First-principles data

single Ag atom inserted into an organosilicate glass network (SiCOH) with a 2:3 ratio of methyl groups to Si atoms, charge state 0, averaged over the lowest-energy site in each cell
functional: DFT (r2SCAN)
remark: the glass is a bond-switching model
Ag Bader charge: 0.08 e
total spin magnetic moment: 1 Bohr magnetons